DFT results

Task: estimate the r2SCAN+rVV10 result for a gain peak (mostly the Ge-H stretch of GeH bonded to three Ge) in the infrared difference spectrum (after less before, reacting groups only, field normal to the surface, 20 cm-1 line width) of the step GeH4(g) → GeH3* + H* (at two bonded surface atoms (bare Ge and bare Ge)) on Ge(110) covered with hydrogen except at the reacting site (1.4 nm² cell) (remark: the product may have lower forms).
Answer: harmonic wavenumber 2043 cm-1

Q: What does ωB97M-V/SMD//B3LYP-D4 with no outer waters give for the aqueous equilibrium [Au(H2O)2]⁺ + S2O3²⁻ ⇌ [Au(S2O3)(H2O)]⁻ + H2O (ligand, in any protonation state: thiosulfate) (remark: this method missed its lab check; the method's mean absolute error on like measurements is 8.1 log units)?
A: The log₁₀ K<sub>bind</sub> (25 °C) is 25.1 and the Δ<sub>r</sub>G⦵(25 °C) is -143.2 kJ/mol.